Relaxed structures from a DFT study of a recoiling Sb atom in GaSb (F-43m); bonded to 4 Ga, 144-atom cell at 0 K, 48° from pointing at a bonded neighbour, on a line that passes 1.8 Å from the Ga atom 4.8 Å ahead

They can include metastable forms, forms that only their symmetry keeps from distorting, and reference structures, such as a clean host or a free molecule. Many lattices were held, and may come from another functional. Learned potentials proposed many of the starting structures, and made any amorphous part.

A supercell after a recoil (72 Ga and 72 Sb atoms), relaxed in r2SCAN:
144
Lattice="12.2667 -9.2 -9.2 12.2667 -9.2 9.2 -12.2667 -9.2 9.2" pbc="T T T"
Ga 12.465 -12.379 -5.97
Ga 9.336 -9.328 -6.022
Sb 7.74 -10.848 -4.539
Sb 14.129 -10.958 -4.343
Ga 12.451 -9.343 -3.065
Ga 9.277 -12.405 -3.031
Ga 6.18 -9.305 -3.048
Ga 15.92 -12.405 -2.529
Sb 10.864 -10.86 -1.569
Sb 7.71 -13.954 -1.541
Sb 13.903 -13.904 -1.494
Sb 4.631 -10.861 -1.549
Sb 7.716 -7.76 -1.533
Sb 4.636 -4.682 -1.548
Sb 17.03 -16.755 -1.204
Ga 3.094 -9.294 -0.057
Ga 9.328 -9.313 -0.098
Ga 3.076 -15.533 -0.037
Ga 9.238 -15.444 0.038
Ga 6.166 -12.414 -0.034
Ga 12.383 -12.351 0.026
Ga 6.182 -6.196 -0.018
Ga 3.112 -3.149 -0.003
Ga 0.027 -0.112 0.044
Ga 18.559 -18.458 0.189
Ga 15.23 -15.399 0.21
Ga 12.061 -18.465 0.254
Sb 14.089 -10.748 1.297
Sb 4.638 -14.019 1.448
Sb 7.835 -10.899 1.378
Sb 1.53 -10.834 1.434
Sb -1.526 -13.892 1.518
Sb 10.81 -13.904 1.536
Sb -1.609 -7.793 1.451
Sb 4.648 -7.761 1.465
Sb 1.562 -4.681 1.501
Sb 1.563 -16.996 1.581
Sb 7.685 -16.983 1.584
Sb 16.886 -13.877 1.564
Sb 10.573 -20.065 1.743
Sb 13.77 -17.031 1.661
Sb 20.089 -16.96 1.691
Sb -1.403 -1.667 1.651
Ga 6.354 -9.286 2.792
Ga 3.048 -12.473 2.85
Ga -3.193 -12.362 2.916
Ga -0.087 -9.347 2.925
Ga 12.434 -9.338 2.935
Ga 15.349 -12.321 3.037
Ga 3.123 -6.188 2.982
Ga 15.359 -18.553 3.14
Ga 3.093 -18.534 3.148
Ga 0.023 -15.41 3.071
Ga 6.161 -15.445 3.115
Ga 12.254 -15.445 3.139
Ga 18.437 -15.433 3.095
Ga 9.258 -12.391 3.061
Ga -3.021 -6.237 3.076
Ga 9 -18.539 3.3
Sb 4.876 -11.018 4.098
Sb 1.41 -7.679 4.36
Sb 10.847 -10.85 4.527
Sb -1.61 -10.838 4.503
Sb 13.797 -20.067 4.649
Sb 16.896 -16.977 4.62
Sb -4.565 -13.891 4.604
Sb 7.673 -13.857 4.618
Sb 13.825 -13.872 4.596
Sb 1.556 -13.827 4.57
Sb 7.731 -7.87 4.55
Sb -4.575 -7.805 4.561
Sb -1.449 -4.741 4.636
Sb 4.62 -4.749 4.65
Sb -1.404 -16.98 4.668
Sb 4.604 -16.967 4.657
Sb 10.691 -16.982 4.652
Sb 7.356 -19.965 4.912
Ga 3.167 -9.372 5.09
Ga 6.195 -6.336 6.046
Ga 9.086 -21.571 6.143
Ga 15.348 -21.616 6.149
Ga -3.012 -15.442 6.132
Ga 3.051 -15.383 6.094
Ga 15.358 -15.416 6.123
Ga 12.284 -12.382 6.147
Ga -6.099 -12.345 6.125
Ga -0.052 -12.337 6.073
Ga 9.292 -9.353 6.102
Ga -3.049 -9.303 6.122
Ga -6.094 -6.291 6.125
Ga 12.244 -18.52 6.156
Ga 9.155 -15.433 6.151
Ga 6.107 -12.296 6.162
Ga 0.082 -6.255 6.21
Ga 5.573 -18.486 6.688
Sb 3.735 -10.103 7.429
Sb 10.678 -20.054 7.649
Sb 13.804 -16.958 7.642
Sb -7.631 -7.83 7.649
Sb 7.61 -23.174 7.662
Sb 13.809 -23.148 7.671
Sb 1.635 -16.956 7.673
Sb 7.577 -16.951 7.672
Sb -1.493 -13.909 7.682
Sb 4.58 -13.881 7.688
Sb 10.718 -13.894 7.679
Sb -4.559 -10.839 7.684
Sb 7.72 -10.797 7.708
Sb 13.818 -10.844 7.683
Sb -1.514 -7.789 7.694
Sb 1.188 -11.045 8.09
Ga 5.639 -21.635 8.708
Ga 3.608 -18.476 8.719
Ga 12.244 -21.582 9.143
Ga 9.209 -24.648 9.218
Ga 9.083 -18.536 9.157
Ga 0.055 -15.467 9.21
Ga 12.26 -15.441 9.189
Ga -3.047 -12.386 9.233
Ga -6.104 -9.322 9.233
Ga 6.187 -15.354 9.254
Ga 9.27 -12.333 9.271
Ga 3.036 -12.533 9.411
Sb 7.426 -20.153 10.467
Sb -1.482 -16.997 10.719
Sb 4.649 -16.955 10.697
Sb -4.584 -13.892 10.777
Sb 7.719 -13.847 10.79
Sb 4.64 -10.863 10.807
Sb -7.639 -10.845 10.775
Sb 1.494 -14.025 10.897
Ga 6.173 -18.537 12.175
Ga -3.032 -15.463 12.26
Ga 3.102 -15.533 12.331
Ga -0.031 -12.398 12.347
Ga -6.119 -12.367 12.36
Ga 6.178 -12.37 12.353
Sb 4.639 -20.027 13.778
Sb 1.547 -17.027 13.836
Sb 4.631 -13.947 13.824
Sb -1.588 -13.914 13.852
Ga 3.095 -18.555 15.339
Ga -0.009 -15.459 15.338
Sb -1.517 -16.996 16.884

A supercell after a recoil (72 Ga and 72 Sb atoms), relaxed in r2SCAN:
144
Lattice="12.2667 -9.2 -9.2 12.2667 -9.2 9.2 -12.2667 -9.2 9.2" pbc="T T T"
Ga 12.479 -12.372 -5.955
Ga 9.37 -9.33 -6.03
Sb 7.703 -10.792 -4.569
Sb 14.099 -10.936 -4.31
Ga 9.214 -12.359 -3.037
Ga 6.138 -9.289 -3.043
Ga 12.412 -9.323 -3.022
Ga 15.859 -12.424 -2.54
Sb 7.678 -13.931 -1.534
Sb 13.778 -13.857 -1.535
Sb 4.627 -10.856 -1.529
Sb 10.752 -10.801 -1.538
Sb 7.655 -7.744 -1.517
Sb 4.601 -4.683 -1.526
Ga 3.081 -15.452 0.033
Ga 9.214 -15.448 0.018
Ga 6.141 -12.411 0.004
Ga 0.029 -12.33 -0.019
Ga 12.31 -12.296 0.003
Ga 3.107 -9.31 0.005
Ga 9.178 -9.317 -0.007
Ga 0.063 -6.309 0.021
Ga 6.133 -6.201 0.028
Ga 3.078 -3.146 0.015
Ga 0.058 -0.089 0.021
Ga 15.114 -15.38 0.136
Sb 14.128 -10.753 1.21
Sb 10.765 -13.879 1.515
Sb 16.836 -13.915 1.473
Sb -1.492 -13.839 1.532
Sb 7.665 -10.867 1.526
Sb 1.541 -10.806 1.535
Sb -1.621 -7.775 1.48
Sb 4.624 -7.767 1.549
Sb 1.564 -16.983 1.587
Sb 7.658 -16.974 1.57
Sb 13.678 -17.027 1.585
Sb 4.6 -13.906 1.567
Sb 1.573 -4.711 1.551
Sb 20.199 -16.867 1.669
Sb -1.341 -1.65 1.65
Sb 16.49 -20.214 1.817
Ga -3.25 -12.366 2.901
Ga 18.343 -15.468 3.017
Ga 15.337 -12.339 2.985
Ga -0.122 -9.326 2.989
Ga 0.014 -15.414 3.071
Ga 6.15 -15.428 3.112
Ga 12.21 -15.434 3.101
Ga 9.233 -12.368 3.054
Ga 3.076 -12.332 3.081
Ga 6.137 -9.337 3.057
Ga -3.059 -6.204 3.074
Ga 3.075 -6.25 3.088
Ga 6.126 -21.555 3.168
Ga 3.079 -18.519 3.173
Ga 9.031 -18.531 3.235
Ga 15.147 -18.457 3.24
Sb 10.979 -10.854 4.386
Sb -4.632 -13.944 4.55
Sb -1.675 -10.862 4.499
Sb 1.386 -7.755 4.478
Sb 10.679 -16.977 4.641
Sb 16.851 -16.979 4.612
Sb 13.829 -13.896 4.556
Sb 1.503 -13.833 4.59
Sb 7.668 -13.849 4.62
Sb 4.586 -10.791 4.648
Sb 7.725 -7.856 4.577
Sb -4.616 -7.78 4.557
Sb -1.518 -4.668 4.614
Sb 13.689 -20.076 4.708
Sb -1.417 -16.969 4.679
Sb 4.587 -16.932 4.669
Sb 4.63 -4.758 4.67
Sb 7.389 -19.953 4.883
Ga 9.537 -9.261 5.905
Ga 2.86 -9.259 6.03
Ga 15.351 -21.577 6.143
Ga -3.071 -15.451 6.12
Ga 9.149 -15.433 6.145
Ga 15.34 -15.412 6.132
Ga 3.035 -15.348 6.112
Ga -6.137 -12.376 6.105
Ga -0.12 -12.357 6.078
Ga 12.31 -12.389 6.108
Ga -3.09 -9.293 6.104
Ga -6.133 -6.251 6.116
Ga 6.227 -6.319 6.113
Ga -0.009 -6.223 6.128
Ga 9.094 -21.554 6.161
Ga 12.182 -18.505 6.21
Ga 6.166 -12.286 6.226
Ga 5.608 -18.463 6.644
Sb 8.281 -11.026 7.418
Sb 4.255 -7.528 7.525
Sb 7.602 -23.119 7.696
Sb 13.831 -23.106 7.68
Sb 10.655 -20.042 7.712
Sb 13.84 -17.006 7.657
Sb 1.628 -16.945 7.69
Sb 7.583 -16.943 7.676
Sb 10.841 -14.005 7.652
Sb -1.568 -13.915 7.665
Sb 4.592 -13.866 7.717
Sb 1.413 -10.858 7.661
Sb -4.607 -10.838 7.653
Sb 13.815 -10.832 7.656
Sb -7.659 -7.775 7.671
Sb -1.548 -7.775 7.657
Sb 4.902 -10.079 8.48
Ga 5.583 -21.591 8.674
Ga 3.642 -18.476 8.663
Ga 7.238 -9.359 9.088
Ga 9.296 -24.548 9.172
Ga 9.06 -18.52 9.198
Ga -0.058 -15.514 9.178
Ga 2.854 -12.515 9.24
Ga -3.094 -12.376 9.215
Ga -0.118 -9.351 9.241
Ga -6.135 -9.314 9.22
Ga 6.179 -15.362 9.253
Ga 9.494 -12.469 9.299
Sb 7.375 -20.134 10.47
Sb -1.543 -17.022 10.734
Sb 4.623 -16.945 10.681
Sb 7.721 -13.814 10.74
Sb 1.369 -14.003 10.787
Sb -4.613 -13.875 10.782
Sb -7.665 -10.835 10.782
Sb -1.661 -10.837 10.831
Ga 0.254 -18.512 12.034
Ga 6.131 -18.52 12.184
Ga 3.073 -15.437 12.236
Ga -3.061 -15.445 12.269
Ga -0.082 -12.377 12.304
Ga 6.183 -12.32 12.293
Sb 4.606 -20.036 13.763
Sb 1.568 -16.972 13.774
Sb -1.598 -13.893 13.847
Sb 4.618 -13.892 13.776
Ga 3.09 -18.509 15.319
Ga 0.038 -15.404 15.312
Sb -1.453 -16.943 16.862
